tetragonal KN3 [I4/mcm] was studied in HSEsol, where its static dielectric constant equals 6. In experiments on it, the static permittivity is 6.9.